Ca3Cu3As4O16 (P21/c) | r²SCAN+U | shortest As–O bond length: 1.66 Å | shortest Cu–O bond length: 1.90 Å | shortest Ca–O bond length: 2.28 Å
MnMg2O4 (Cmmm) | r²SCAN+U | C11: 221 GPa | C12: 79.7 GPa | C13: 44.2 GPa | C22: 257 GPa | C23: 67.2 GPa | C33: 368 GPa